Simulation summary

Within LDA, SnGeSe4 (space group #164) is found to have a C33 of 31.58 GPa, a C44 of 10.68 GPa and a polycrystalline Poisson's ratio ν (Hill average) of 0.299.

Pt2CuAl6 (space group #139) (-0.75% isotropic strain within the (001) plane) was studied in PBE, where its cell length a equals 4.129 Å, its lattice constant c equals 17.93 Å, its density ρ equals 6.690 g/cm3, its average distance from each atom to its closest neighbor equals 2.537 Å, its d_min(Cu–first shell) equals 2.514 Å and its longest center-to-vertex distance in the Cu coordination polyhedron equals 2.514 Å.

Within PBE0, TaSbO5 (space group #107) (20 GPa) is found to have a calculated direct gap Eg,dir of 3.696 eV.

Within HSEsol, TiSi3Ge4 (space group P-43m) is found to have a calculated electronic band gap of 1.1 eV.